Computed values

At the HSE06 level, Pb on C's site in 4H-SiC in P63mc (on the 2b site with 4 Si neighbours at a mean 1.88 Å) shows a PL FWHM (300 K, electron capture, initial charge +1) of 0.45 eV.
According to HSE06, Ta on Zr's site in HfZrO4 in P-1 (an ordered alloy) (remark: this method missed its lab check on levels) has an emission FWHM at room temperature for hole capture in charge state 0 of 0.65 eV.
At the DD-RSH-CAM level, a nitrogen interstitial defect (N$_{i}$) in ordered InAs$_{0.25}$P$_{0.75}$ in P-43m (alloy with an ordered atomic arrangement) (remark: a lower state may be missing; this method missed its lab check on levels) shows a PL FWHM (300 K, electron capture, initial charge +1) of 0.30 eV.
According to HSE06, tantalum on the aluminum site (TaAl) in ordered Sc$_{0.125}$Al$_{0.875}$N in Cm (ordered compound, not a random alloy, Wyckoff site 2a, 4 × N at d$_{avg}$ = 1.91 Å) has an emission FWHM at room temperature for hole capture in charge state +1 of 0.63 eV.
According to HSE06, gallium on the silicon site (GaSi) in low quartz (silica) (remark: a lower state may be missing; not checked against measurements) has a PL FWHM (300 K, electron capture, initial charge 0) of 0.88 eV.
According to HSE06, a nickel interstitial defect (Ni$_{i}$) in gallium arsenide (remark: a lower state may be missing; this method missed its lab check on levels) has a PL FWHM (300 K, electron capture, initial charge +1) of 0.24 eV.
At the DD-RSH-CAM level, carbon on the oxygen site (CO) in alpha-alumina in R-3c shows an emission FWHM at room temperature for hole capture in charge state -1 of 0.84 eV.
According to DD-RSH-CAM, Er on In's site in InAl7N8 in Cm (an ordered alloy) has a PL FWHM (300 K, electron capture, initial charge +1) of 0.60 eV.
According to DD-RSH-CAM, gold on the gallium site (AuGa) in alpha-gallium oxide in R-3c has a PL FWHM (300 K, electron capture, initial charge +1) of 0.85 eV.
According to DD-RSH-CAM, an aluminum interstitial defect (Al$_{i}$) in tetragonal barium titanate in P4mm (remark: the perfect host is probably unstable at 0 K; a lower state may be missing; this method missed its lab check on levels) has an emission FWHM at room temperature for hole capture in charge state +2 of 0.83 eV.
According to HSE06, phosphorus on the oxygen site (PO) in magnesium oxide (remark: not checked against measurements) has a PL FWHM (300 K, electron capture, initial charge 0) of 0.73 eV.
According to HSE06, palladium on the yttrium site (PdY) in cubic yttrium oxide (site 8a, first coordination shell 6 × O, average site–O distance 2.28 Å) has a PL FWHM (300 K, electron capture, initial charge 0) of 0.78 eV.
According to DD-RSH-CAM, yttrium on the boron site (YB) in h-boron nitride has a PL FWHM (300 K, electron capture, initial charge +1) of 0.73 eV.
According to HSE06, iridium on the hafnium site (IrHf) in monoclinic hafnium oxide has a PL FWHM (300 K, electron capture, initial charge 0) of 0.63 eV.